First-principles data

| Crystal | System | Method | Remark | Enthalpy at 298 K relative to the separated reactants [kJ/mol] |
|---|---|---|---|---|
| pre-reactive complex for the silylation reaction ScCl3 + Si2Cl6 → Sc(SiCl3)Cl2 + SiCl4 in the gas phase | S = 0 | r2SCAN-D4//ωB97X-D3(BJ) | not checked against measurements | -52.4 |
| the reactant complex of the gas-phase abstraction Co(tmeda)Cl2 + OH → Co(CH3N(CH3)CH2CHN(CH3)CH3)Cl2 + H2O | triplet; tmeda: tetramethylethylenediamine | ωB97M-V//ωB97X-D3(BJ) | not checked against measurements; spin-contaminated | -114.9 |
| encounter complex in the gas-phase protolytic reaction of Sc(OH)Cl2 with H2O yielding Sc(OH)2Cl and HCl | S = 0 | PW6B95-D3(BJ)//ωB97X-D3(BJ) | not checked against measurements | -105.7 |
| prereaction complex for the ligand exchange SiH2ClCH3(g) + AlH3(g) → SiH3Cl(g) + AlH2(CH3)(g) | S = 0 | PBE0-D3(BJ)//ωB97X-D3(BJ) | not checked against measurements | -41.6 |